Computed values

crystal & theory & remark & log₁₀ of the rate coefficient in cm³ molecule⁻¹ s⁻¹ at 100 °C in the high-pressure limit & log₁₀ of the rate coefficient in cm³ molecule⁻¹ s⁻¹ at 200 °C in the high-pressure limit & log₁₀ of the rate coefficient in cm³ molecule⁻¹ s⁻¹ at 300 °C in the high-pressure limit & log₁₀ of the rate coefficient in cm³ molecule⁻¹ s⁻¹ at 400 °C in the high-pressure limit \\
\hline
the gas-phase protolysis NiCp(NO) + HI → NiI(NO) + CpH & transition-state theory with Eckart tunneling on PW6B95-D3(BJ)//ωB97X-D3(BJ) & the same calculation in ωB97M-V missed its lab check on rates; spin-contaminated & -22.3 & -20.1 & -18.6 & -17.6 \\